{"compound": "bare Cu(111) surface", "system": "surface Cu atom (bonded to 9 Cu, and to C of the adsorbate; 0.1 Å above the adsorbate-free surface's top heavy atom; one of 3 alike) beside the adsorbed product of the step Pt(MeCp)Me3 → Pt(MeCp)Me2* + Me*, θ = 1.14 nm⁻²", "method": "RPBE ΔSCF on r2SCAN+rVV10 geometries", "remark": "its lab check passed, but had no case like this; the product may have lower forms", "Cu 2p3/2 BE (vs. EF, one-point calibration to experiment) [eV]": 932.65, "XPS chemical shift of Cu 2p3/2 from the substrate component [eV]": -0.16}